DFT results

SG4 predicts that the (100) surface of tetragonal LaRuGe3 (space group I4mm, tetragonal) (8.8 Å film) (remark: doubtful: it includes the strain energy of another functional's geometry) has a specific surface energy of 1.33 J/m^2.
r²SCAN predicts that the (001) surface of cubic Cr4AlTe8 (space group F-43m, cubic) (16.6 Å film) has a specific surface energy of 0.25 J/m^2.